Computed values

Compound	Space group	System	Theory	Formation energy [eV per atom]	experiment
ZrO(SO₄) (zirconyl sulphate)	Cmc2₁, no. 36	-	r2SCAN+D4	-2.4	-
Li₅Al₆H₅	I4/mmm, no. 139	-	r2SCAN+rVV10	-0.2	-
MgAlSiN₃	Cc, no. 9	-	r²SCAN	-1.5	-
FeAsS (iron arsenide sulfide)	P2₁, no. 4	-	r²SCAN	-0.4	-
TlSbSe2	R-3m	-	r²SCAN	-0.4	-
Zn3Te	Pm-3m	-	r2SCAN+rVV10	0.3	-
Rb₂TlPo₆	Immm, no. 71	-	r2SCAN+rVV10	-0.4	-
TlAsTe₂	R-3m, no. 166	-	r2SCAN+rVV10	-0.1	-
ScTcRu₂	Fm-3m, no. 225	-	r²SCAN	-0.1	-
NaNbO₂(OH)₂	Fdd2, no. 43	-	GGA-PBEsol	-2.0	-
FePS	P2₁/c, no. 14	-	r²SCAN	-0.4	-
Na₂CdSe₂	P3m1, no. 156	-	r2SCAN+rVV10	-1.0	-
GdIrH₆	F-43m, no. 216	-	HSE	-0.6	-
Na₂LiAg₃Bi₂	P6/mmm, no. 191	-	r2SCAN+rVV10	0.0	-
tetragonal bismuth(III) oxybromide	P4/nmm, no. 129	-	r2SCAN+D4	-1.3	formation enthalpy = -297 kJ/mol
LuAlF₆	P2₁/c, no. 14	-	r²SCAN	-4.1	-
PdZrCl6	C2/m	-	HSE06+D3	-1.5	-
Nb₄W₅Sn	P4/mmm, no. 123	treated as non-magnetic	r²SCAN	0.0	-
YOBr3	Cmc21	-	r2SCAN+rVV10	-1.9	-
Pt5PbGe	I4mm	-	r²SCAN	-0.2	-
PbPtO3	Cmcm	-	r²SCAN	-0.9	-
Ca2Cd2P2Te	R-3m	-	r2SCAN+rVV10	-1.1	-
MgAl₂Si₂	P-3m1, no. 164	-	r²SCAN	0.0	-
Sc₂AlO₃(BO₃)	C2/m, no. 12	-	GGA-PBEsol	-3.2	-